Computed values

vdW-DF-cx gives trigonal Ir$_{2}$RhAl$_{3}$ (space group P$\bar{3}$m1, trigonal) (remark: doubtful: it includes the strain energy of another functional's geometry) a ΔE$_{mix}$ vs. Pm$\bar{3}$m IrAl and Pm$\bar{3}$m RhAl of -4.221 meV/atom.